Formula	Space group	Case	Functional	Remark	Result
Al3PAs2	Imm2	-	r2SCAN	-	frequency of the lowest Γ-point optical mode (negative values denote imaginary frequencies) 104.5 1/cm; isotropic average of the lattice thermal conductivity tensor at 300 K 56.42 W/m·K; Tr(κL)/3 at 300 K with zero isotopic mass variance 56.42 W/m·K
Sb2O2Se	I4/mmm	-	HSE06	-	V/N 17 Å³/atom
CaYSe₂	P4/mmm	-	r2SCAN	-	product of resistivity and electron mean free path in the ab plane 18.04 10⁻¹⁶ Ω m²; c-axis resistivity scaling figure of merit (ρ0λ) 20.37 10⁻¹⁶ Ω m²
TiHfCAs	P6₃mc	with the lattice vectors of TiNbCAs	HSE12+SOC	-	electronic DOS in a window of about ±0.2 eV centered on the Fermi energy 0.415 states/eV per atom
ordered AlP₀.₄Sb₀.₆	I4̄m2	-	PET-OMat-S+D3(BJ) (machine-learned potential)	-	E_form -0.2 eV per atom
Li2ZnSiSe2S2	C2	-	optPBE-vdW	-	E_form -1.0 eV per atom
HfTi₂Mo	Immm	-	HSE06	-	electronic DOS in a window of about ±0.2 eV centered on the Fermi energy 0.741 states/eV per atom; Fermi-surface average of vF 3.809 10⁵ m/s
Ti₄CN₃	Pmmm	with the lattice vectors of Hf₄CN₃	r2SCAN	-	electronic DOS in a window of about ±0.2 eV centered on the Fermi energy 0.510 states/eV per atom
Sr₂Nb₂Se₇	Cmc2₁	-	PBEsol	without LO-TO splitting	highest-frequency Γ mode without LO–TO splitting 277 1/cm
ordered In₀.₄Ga₀.₆P₀.₄As₀.₆	Imm2	-	optB88-vdW	-	V/N 25 Å³/atom
Na₃VO₄	P4̄3m	-	LDA+U	-	frequency of the lowest Γ-point optical mode (negative values denote imaginary frequencies) 124.7 1/cm
Na2ZnO2	R-3m	on the lattice of Na2NiO2	r2SCAN	-	electronic DOS in a window of about ±0.2 eV centered on the Fermi energy 0.602 states/eV per atom
Ag₂PbI₄	C2/m	-	r2SCAN	-	V/N 39 Å³/atom
Li₄Ag₃AuS₄	C2/m	-	PBEsol	-	V/N 19 Å³/atom
Ca3PCl3	Pm-3m	-	PBEsol	-	theoretical minimum direct band gap 1.659 eV
B₂NP	P4̄m2	(110)-plane biaxial strain: +3%, cell clamped out of plane	RS-DDH	-	theoretical Eg 1.9 eV
FeRuGa₆	Pmn2₁	-	r2SCAN+rVV10	-	harmonic average of the effective mass of holes over crystal directions 0.815 m₀; ΔE_mix vs. P42/mnm FeGa₃ and P42/mnm RuGa₃ 5.366 meV/atom
HfSn4Se10	P-3m1	-	r2SCAN+rVV10	-	frequency of the lowest Γ-point optical mode (negative values denote imaginary frequencies) 12.03 1/cm
Sr2Ca2Bi2S	I4/mmm	-	r2SCAN	-	theoretical minimum direct band gap 1.235 eV
Nb₆RhAu	Pm3̄	-	LAK	-	electronic DOS in a window of about ±0.4 eV centered on the Fermi energy 0.935 states/eV per atom
TiSi₄C₅	I4̄	-	PBEsol	without LO-TO splitting	highest-frequency Γ mode without LO–TO splitting 809 1/cm
Pb₂CaSbBr₂Cl	P4/mmm	-	rev-vdW-DF2	-	c33 69.03 GPa; c44 8.53 GPa; Poisson's ratio (Voigt–Reuss–Hill average) 0.312; isotropic aggregate VP 3.071 km/s; transverse wave speed cT in a polycrystalline solid 1.604 km/s; elastic Debye temperature θD 163.2 K
Rb2LiRhBr6	P-3m1	+2% uniaxial strain along [11-20]	r2SCAN	-	length of lattice vector a 7.380 Å; cell parameter along the c axis 6.422 Å; mass per unit volume 4.114 g/cc; average nearest-neighbour interatomic distance 2.746 Å; shortest bond length from Rb to its first coordination sphere 3.602 Å; first-shell Rb bond distance (max.) 3.767 Å
TiVNb₆	P4/mmm	with the lattice vectors of TiVMo₆	r2SCAN	-	average nearest-neighbour interatomic distance 2.698 Å; average of the 8 shortest interatomic distances from the Nb site 2.708 Å
AlNbO₄	F4̄3m	-	HSE06	-	effective mass of electrons 0.69 m₀
K2PbHfTe4	P2/m	-	rSCAN	doubtful: it includes the strain energy of another functional's geometry	E_form -1.0 eV per atom
Zr₃Pt₄Sb₄	I4̄2m	-	PBEsol	-	elastic Debye temperature θD 264.7 K
Te4O4Se3S	Cm	-	LDA	doubtful: it includes the strain energy of another functional's geometry	ΔE_mix vs. P21/m TeOSe and P21/m TeOS 2.424 meV/atom
ordered LaIn₀.₅Ga₁.₅Al₂	Amm2	-	LDA	-	electronic DOS in a window of about ±0.2 eV centered on the Fermi energy 0.508 states/eV per atom
ordered In₀.₂₅Al₀.₇₅As₀.₂₅P₀.₇₅	Amm2	-	PBEsol+SOC	-	E_form -0.4 eV per atom
ReRh₂	Cmcm	-	PBEsol+DMFT	-	maximum PM-phase persistent d-shell moment 0.062 Bohr magnetons; largest equal-time local magnetic moment of any d shell 1.288 Bohr magnetons; mass enhancement m*/m 1.099
TiNb5	Cmmm	at 7.5 GPa	HSE06	-	theoretical Eg 0.0 eV